With r²SCAN+rVV10, we obtain for the etch step (*Si)GeI3 + HF(g) → *SiH + GeI3F(g) (HF breaking the last Ge-Si back bond) on Si(111), with one H on each top Si atom (1.15 nm² cell) (remark: this method missed its lab check on barriers) an activation barrier (from the adsorbed state) of 2.30 eV, a transition-state energy (relative to the separated reactants) of 2.03 eV and a reverse barrier (from the adsorbed products) of 2.18 eV.

Calculations on the reaction O-H* + O-SiH3* → (O)2SiH2* + H2 (later ligand exchange; following O-H* + SiH3(NiPr2) → O-SiH3* + HNiPr2; the grafted Si is bonded to one O of the surface) on hydroxylated α-Al2O3 substrate, (0001) face, bridging OH site density 15.3 nm⁻² (in-plane supercell area 1.37 nm²) with RPBE//r²SCAN+rVV10 (remark: r2SCAN+rVV10 missed its lab check on barriers) yield an activation barrier of 1.41 eV and a reverse barrier (from the adsorbed products) of 1.82 eV.

Calculations on the reaction O-H* + SiH3(NiPr2) → O-SiH3* + HNiPr2 (SiH3(NiPr2) = (diisopropylamino)silane) on non-crystalline SiO2 with 4.1 surface OH groups per square nanometer (in-plane cell area 1.45 nm²) with optB88-vdW//r²SCAN+rVV10 (remark: r2SCAN+rVV10 missed its lab check on barriers; one patch of a glass that a learned potential made; the reference surface relaxed to a lower form; the slab has a lower form) yield an activation barrier (from the adsorbed state) of 0.29 eV and a transition-state energy (relative to the separated reactants) of -1.09 eV.

With HSE06-D3(BJ)//r²SCAN+rVV10, we obtain for the reaction N-SiH(NMe2)2* + N2H4 → N-SiH(NMe2)(NHNH2)* + HNMe2 (co-reactant's ligand exchange; following N-H* + SiH(NMe2)3 → N-SiH(NMe2)2* + HNMe2; the grafted Si is bonded to one NH of the surface) on β-Si3N4(0001) with 6.0 NH2 and 6.0 NH per nm² (1.50 nm² cell) (remark: r2SCAN+rVV10 missed its lab check on barriers; a higher saddle may lie on the way) an activation barrier (from the adsorbed state) of 1.63 eV, a transition-state energy (relative to the separated reactants) of 1.14 eV, a reverse barrier (from the adsorbed products) of 1.35 eV and an overall barrier (largest rise from any state to a later one, desorption included) of 1.63 eV.

Calculations on the ligand transfer Cl* + Zn(C2H5)2 → C2H5* + ZnCl(C2H5), which hands C2H5 to a top Hf atom (originally bonded to 4 O and 3 Cl) on Cl-terminated (-111) surface of monoclinic HfO2 with 9.2 Cl atoms per nm² (1.31 nm² slab cell) with rev-vdW-DF2//r²SCAN+rVV10 (remark: r2SCAN+rVV10 missed its lab check on barriers; a lower path may exist; includes the strain of a crowded layer; the products lie above the transition state; the saddle covers only part of the step) yield an activation barrier (from the adsorbed state) of 1.13 eV and a transition-state energy (relative to the separated reactants) of 0.67 eV.

With rev-vdW-DF2 on r²SCAN+rVV10 geometries, we obtain for the reaction Si-O + NH3 → Si-NH2 + H-O of one molecule with one Si-O bond in amorphous phase of Al2SiO5 (at a representative 1.66 Å Si–O bond, with the attacked Si coordinated by 4 O, and the leaving O by 1 Si and 2 Al at 106° and 116° to that bond) (remark: barely checked against measurements; a learned potential made the glass; other bonds change too; probably about 0.2 eV too low, to judge by coupled cluster on molecules; the search is unsure in glasses with a metal; includes the molecule's move from another atom, where it may react more easily; the attacked bond doesn't fully break) an activation barrier (from the molecule's lowest state beside the bond) of 2.66 eV.

With r²SCAN+rVV10, we obtain for the reaction AsH3(g) + H* → AsH2* + H2(g) (exchange with a surface group; the two bonds swap partners) at a surface Ge atom on H-covered Ge(111) (1.25 nm² cell) (remark: not checked against measurements) an activation barrier (from the adsorbed state) of 1.74 eV, a transition-state energy (relative to the separated reactants) of 1.60 eV, a reverse barrier (from the adsorbed products) of 2.16 eV and an overall barrier (largest rise from any state to a later one, desorption included) of 1.74 eV.

With optB88-vdW//r²SCAN+rVV10, we obtain for the reaction PhSH → SH* + C6H5* (PhSH = benzenethiol) on bare Cu(111) surface (in-plane cell area 0.88 nm²) (remark: r2SCAN+rVV10 missed its lab check on barriers) an activation barrier (from the adsorbed state) of 1.22 eV and a transition-state energy (relative to the separated reactants) of 0.25 eV.

Calculations on the etch step (*Ge)(*GeH)(*Si)Si(OH) + H2O(g) → (*Ge)(*Si)Si(OH)2 + *GeH2 (H2O breaking the Si-Ge dimer bond) on H-terminated Si0.5Ge0.5(100)-(2×1) with one H per dimer atom (initial coordination shell of Si: O at 1.66 Å, Si at 2.36 Å, two Ge at 2.40 and 2.46 Å, rupture of the 2.46 Å bond, supercell area 1.22 nm²) with HSE06-D3(BJ)//r²SCAN+rVV10 (remark: r2SCAN+rVV10 missed its lab check on barriers; one random arrangement of the alloy) yield an activation barrier (from the adsorbed state) of 1.23 eV, a transition-state energy (relative to the separated reactants) of 0.79 eV and a reverse barrier of 1.73 eV.

With rev-vdW-DF2//r²SCAN+rVV10, we obtain for the reaction NMe2* + H* → HNMe2 (ligand's removal by adsorbed hydrogen; following HNMe2 → NMe2* + H*) on bare Rh(111) surface (in-plane supercell area 0.99 nm²) (remark: not checked against measurements; a higher saddle may lie on the way; its electronic state is in doubt; r2SCAN+rVV10's magnetism here may be an artefact) an activation barrier of 1.10 eV, a reverse barrier (from the adsorbed products) of 1.22 eV and an overall barrier (largest rise from any state to a later one, desorption included) of 1.39 eV.

With r²SCAN+rVV10, we obtain for the reaction SiH2Cl* → SiH2* + Cl* (decomposition of an adsorbed fragment; the group's Cl moves to a surface Si atom that is two bonds from its site, and its Si atom bonds to a surface Si atom that is two bonds from its site) at the two atoms of one dimer (Si-SiH2Cl and Si-Cl) on otherwise pristine Si(001)-2×1 surface except for one C atom located just underneath the site (in-plane supercell area 2.36 nm²) (remark: this method missed its lab check on barriers; a state with two lone dangling bonds may have a lower, spin-polarized form; other bonds change too) an activation barrier of 0.90 eV and a reverse barrier of 0.91 eV.

With rev-vdW-DF2//r²SCAN+rVV10, we obtain for the ligand transfer Cl* + Hacac → acac* + HCl, which hands acac to a top Mg atom (originally bonded to 5 Cl) on MgCl2(10-14) slab (1.56 nm² slab cell) (remark: r2SCAN+rVV10 missed its lab check on barriers; a higher saddle may lie on the way; a lower path may exist; the saddle may be that of another motion) an activation barrier (from the adsorbed state) of 1.47 eV, a transition-state energy (relative to the separated reactants) of 0.33 eV and a reverse barrier (from the adsorbed products) of 0.12 eV.

Calculations on the reaction B-O + NH3 → B-NH2 + H-O of one molecule with one B-O bond in amorphous Si28B6P4O75 (BPSG, 3 B : 2 P : 14 Si) (bond with min. E_TS among those tested) with PBE0-D3(BJ) on r²SCAN+rVV10 geometries (remark: barely checked against measurements; the glass is a bond-switching model; probably about 0.2 eV too low, to judge by coupled cluster on molecules) yield an activation barrier (from the molecule's lowest state beside the bond) of 1.01 eV.

With ωB97M-V//r²SCAN+rVV10, we obtain for the reaction AsH3(g) + CH3* → AsH2* + CH4(g) (exchange with a surface group; the molecule's H atom bonds to the surface group's C atom, and the rest of the molecule stays on the surface) at a surface Ga atom at the trench's edge on otherwise clean GaAs(001)-β2(2×4) (a neighbouring As bears H, 2.55 nm² cell) (remark: not checked against measurements) an activation barrier (from the adsorbed state) of 1.66 eV, a transition-state energy (relative to the separated reactants) of 0.99 eV and a reverse barrier (from the adsorbed products) of 1.45 eV.

Calculations on the reaction aniline → C6H6N* + H* (by C-H scission) on bare TiSi2 (C54) (001) (in-plane cell area 1.57 nm²) with RPBE//r²SCAN+rVV10 (remark: r2SCAN+rVV10 missed its lab check on barriers; includes a rearrangement of the surface; the slab has a lower form) yield an activation barrier (from the adsorbed state) of 1.18 eV.

With r²SCAN+rVV10, we obtain for the reaction Mo(C6H6)2 → C12H11Mo* + H* (by C-H scission, on the surface's metal atoms) at a full inhibitor layer of aniline (bound by aniline → C6H6N* + ½ H2; 4.5 per nm²), less one molecule per cell, on clean (100) surface of TiN (in-plane cell area 1.78 nm²) (remark: not checked against measurements; other bonds change too) an activation barrier (from the adsorbed state) of 1.16 eV.